An O atom (bonded to 1 Ga and 2 Zn; 3.31 Å from the defect) at interstitial H (charge +1; as a hydroxyl; nearest metals Zn at 2.5 Å, Ga at 2.5 Å, Zn at 2.5 Å, Zn at 2.6 Å and Ga at 2.8 Å) in amorphous oxide of Ga and Zn in the atomic ratio 1:1 was studied in HSE06 on r²SCAN geometries (remark: such values missed their lab check; a learned potential made the glass; includes a lasting rearrangement of the glass), where its ¹⁷O QCC (C_Q) equals 5.31 MHz.

An O atom (bonded to 2 Ga at 1.77 to 1.79 Å) in amorphous Ga2O3 (a-Ga2O3) (quenched structure 7, no defects) was studied in r²SCAN with semicore states (remark: such values missed their lab check; a learned potential made the glass), where its ¹⁷O QCC (C_Q) equals -6.49 MHz.